Computed values

When Ge3 Ni4 Sn5 [P4̄3m, cubic] is calculated with optB86b-vdW (remark: doubtful), the density of states within about 0.4 eV of the Fermi level is 0.404 states/eV per atom.